Calculated properties

At the r²SCAN+rVV10 level, the reaction I(g) → I(surface) on bare buckled-dimer Si(100), p(2×2) cell, following iodine adsorption to 10.2 × 10¹⁴ cm⁻² (surface unit cell of 1.18 nm²) (remark: this method missed its lab check on metals; a rebuilt layer, which a real surface needn't reach) shows a mean energy of reaction for building up this coverage from zero of -2.36 eV.

At the r²SCAN+rVV10 level, the reaction O(surface) + Cl2(g) → 2 Cl(surface) + 1/2 O2(g) on tetragonal SrTiO3(001) with a TiO2 top layer, originally bare, after O-to-Cl substitution of 5.0 O per nm² at 2 Cl per replaced O (surface unit cell of 1.21 nm²) (remark: not checked against measurements; a rebuilt layer, which a real surface needn't reach) shows a mean energy of reaction for building up this coverage from zero of -0.98 eV.